formula & space group & system & method & work function φ [eV] & experimental value \\
\hline
MoNiB2 & Pnma & (001) surface, no spin & r²SCAN & 4.5 & - \\
monoclinic S$_2$Sc$_3$Se$_2$ (101) & C2/m & - & r2SCAN+rVV10 & 3.8 & - \\
hexagonal RuSc$_2$Zn$_3$ (21-30) & P6$_3$/mmc & - & r²SCAN & 3.8 & - \\
tetragonal BSiTa$_4$ (112) & P4/mcc & - & r²SCAN & 3.8 & - \\
orthorhombic MgO$_5$V$_2$ (011) & Cmcm & - & r2SCAN+rVV10 & 5.3 & - \\
Sn2Te3 & P4/nmm & (001) surface & r2SCAN+rVV10 & 4.8 & - \\
hexagonal Co$_3$Mn$_2$Th (21-30) & P6/mmm & - & r²SCAN & 3.4 & - \\
YAl & Pm-3m & (110) surface & r²SCAN & 3.4 & - \\
tetragonal In$_4$SbTe$_3$ (101) & I4/mmm & - & r2SCAN+rVV10 & 4.4 & - \\
L12 Mn$_3$Sb (221) & Pm-3m & - & r²SCAN & 3.9 & - \\
V & Im-3m & (310) surface & r²SCAN & 3.9 & V (Im-3m): work function = 4.3 eV (bulk) \\
Ti2GeH & I4/mcm & (112) surface & r²SCAN & 4.0 & - \\
tetragonal AgBa$_2$Ga$_7$ (112) & P-4m2 & - & r²SCAN & 3.5 & - \\
Sc5Se4 & I4/m & (120) surface & r²SCAN & 3.0 & - \\
orthorhombic HgNa$_2$Pb (011) & Cmcm & - & r2SCAN+rVV10 & 3.2 & - \\
rhombohedral AuPb$_4$Pt$_2$ (11-20) & R-3m & - & r²SCAN & 4.1 & - \\
orthorhombic B$_3$CrMn (131) & Cmcm & - & r²SCAN & 4.9 & - \\
La2SbS5 & P-1 & (001) surface & r²SCAN & 4.4 & - \\
Sr2Cu2In & Immm & (013) surface & PBEsol & 3.0 & - \\
monoclinic C$_4$NbTi$_4$ (31-2) & C2/m & - & r²SCAN & 3.8 & - \\
Sc2Ni4Ga3 & Cmce & (150) surface, no spin & r²SCAN & 4.1 & - \\
hexagonal Hf$_2$NZn (10-11) & P6$_3$/mmc & - & r²SCAN & 3.8 & - \\
CoRu6Si & P4/mmm & (112) surface & r²SCAN & 5.0 & - \\
cubic MoNb$_3$ (210) & Fm-3m & - & r²SCAN & 3.9 & - \\
tetragonal molybdenum monoboride (105) & - & - & PBEsol & 5.0 & - \\
cubic CdPdY$_4$ (110) & F-43m & - & r²SCAN & 3.4 & - \\
orthorhombic AuSi (021) & Cmcm & - & r²SCAN & 4.7 & - \\
tetragonal Fe$_2$Ga$_3$Mn$_4$ (110) & I4/mmm & - & r²SCAN & 4.3 & - \\
monoclinic Ir$_2$RuTe$_6$ (100) & C2/m & - & r²SCAN & 4.9 & - \\
U2RuC2(211) surface & I4/mmm & - & r²SCAN & 2.6 & - \\
Sc6CP2 & P21/c & (10-3) surface & r²SCAN & 3.3 & - \\
PbDy2O2 & I4/mmm & (101) surface & r²SCAN & 2.4 & - \\